Computed values

Task: estimate the HSE06 result for the point defect B_C in C1 Sc2 in No. 164 (substituted fraction x = 1/9).
Answer: density of states within about 0.4 eV of the Fermi energy 0.536 states/eV per atom

Task: estimate the r2SCAN result for the neutral point defect C_i in ordered Hf0.75Ti0.25Ir3 in No. 123 (32 atoms per supercell).
Answer: density of states within about 0.4 eV of the Fermi energy 0.526 states/eV per atom

Task: estimate the PBEsol result for the point defect Na_Ga in D019 Fe3Ga in No. 194 (substituted fraction x = 1/6).
Answer: density of states within about 0.4 eV of the Fermi energy 0.859 states/eV per atom, spin polarization P close to the Fermi level -10.40 %, total spin moment per cell 40 Bohr magnetons and largest local spin magnetic moment μ_spin 2.302 Bohr magnetons

Task: estimate the r2SCAN result for Hf6Fe5Rh in C2/m.
Answer: density of states within about 0.4 eV of the Fermi energy 0.483 states/eV per atom, spin polarization P close to the Fermi level 42.88 % and largest local spin magnetic moment μ_spin 0.889 Bohr magnetons

Q: What does optB86b-vdW give for Au3 Ga1 In1 Sn1 in No. 11?
A: The density of states within about 0.4 eV of the Fermi energy is 0.349 states/eV per atom.

Task: estimate the PBEsol result for the neutral point defect V_Sr (12-fold site) in Pd4 Sb4 Sr3 in No. 47 (33 atoms per supercell).
Answer: density of states within about 0.4 eV of the Fermi energy 0.400 states/eV per atom

Q: What does PBEsol give for Ga1 Mg3 in No. 63?
A: The density of states within about 0.4 eV of the Fermi energy is 0.329 states/eV per atom.

Task: estimate the r2SCAN result for the neutral point defect Si_Cu (next to 6 Cu and 6 Si) in Cu3 Si2 in No. 166 (35 atoms per supercell).
Answer: density of states within about 0.4 eV of the Fermi energy 0.256 states/eV per atom

Task: estimate the MS0 result for a neutral Ti-on-Ta antisite (site 1 of 3) in Ta3TiV2C6 in P3m1 (48-atom cell).
Answer: density of states within about 0.4 eV of the Fermi energy 0.374 states/eV per atom

Q: What does optB88-vdW give for Cu1 Hf6 Zn5 in No. 12?
A: The density of states within about 0.4 eV of the Fermi energy is 0.712 states/eV per atom.

Q: What does PBEsol give for the neutral point defect V_Ag (site 1 of 3) in Ag5 Ir1 Sc6 in No. 12 (36 atoms per supercell)?
A: The density of states within about 0.4 eV of the Fermi energy is 0.859 states/eV per atom.

Q: What does r2SCAN give for the neutral point defect P_i in Al1 As2 In2 P1 in No. 164 (24 atoms per supercell)?
A: The density of states within about 0.4 eV of the Fermi energy is 0.228 states/eV per atom.

Task: estimate the GAM result for Zr4PtCu in P2/m.
Answer: density of states within about 0.4 eV of the Fermi energy 0.767 states/eV per atom

Q: What does PBEsol give for the point defect Zn_Cu in Au5 Cu2 In1 Sn8 in No. 2 (substituted fraction x = 1/4)?
A: The density of states within about 0.4 eV of the Fermi energy is 0.379 states/eV per atom.

Q: What does PBEsol give for Ag4 Au5 in No. 139?
A: The density of states within about 0.4 eV of the Fermi energy is 0.273 states/eV per atom.

Task: estimate the PBEsol result for Si substituting for C (next to 6 V) in Ta2Nb2V3C7 in R-3m (14.3% Si).
Answer: density of states within about 0.4 eV of the Fermi energy 0.556 states/eV per atom

Q: What does r2SCAN+SOC give for the point defect Au_Ag (4-fold site) in Ag2 Al2 La1 in No. 67 (substituted fraction x = 1/12)?
A: The density of states within about 0.4 eV of the Fermi energy is 0.539 states/eV per atom.

Task: estimate the BEEF-vdW result for Mo8 Nb1 in No. 139.
Answer: density of states within about 0.4 eV of the Fermi energy 0.610 states/eV per atom

Q: What does HSE12s give for the neutral point defect V_Ga (11-fold site) in Ga4 Ir2 Sc1 in No. 166 (49 atoms per supercell)?
A: The density of states within about 0.4 eV of the Fermi energy is 0.356 states/eV per atom.

Q: What does r2SCAN+SOC give for Ra substituting for La in LaCuO3 in R-3c (25% Ra)?
A: The density of states within about 0.4 eV of the Fermi energy is 0.284 states/eV per atom.

Q: What does HSEsol give for the point defect Ni_Fe in Ca1 Fe1 Ru1 Si2 in No. 119 (substituted fraction x = 1/5)?
A: The density of states within about 0.4 eV of the Fermi energy is 0.269 states/eV per atom, the spin polarization P close to the Fermi level is 7.21 %, the total spin moment per cell is 9.785 Bohr magnetons and the largest local spin magnetic moment μ_spin is 2.864 Bohr magnetons.

Q: What does PBEsol give for a neutral C vacancy (next to 3 Hf and 3 V) in HfV3Al2C2 in P3m1 (32-atom cell)?
A: The density of states within about 0.4 eV of the Fermi energy is 0.601 states/eV per atom.

Q: What does vdW-DF3-opt1 give for the point defect Zn_Ta in 1T-TaS2 (25% Zn substitution)?
A: The density of states within about 0.4 eV of the Fermi energy is 0.279 states/eV per atom.

Task: estimate the r2SCAN result for Mg14YMn in P-6m2.
Answer: density of states within about 0.4 eV of the Fermi energy 0.487 states/eV per atom, spin polarization P close to the Fermi level -8.49 % and largest local spin magnetic moment μ_spin 4.189 Bohr magnetons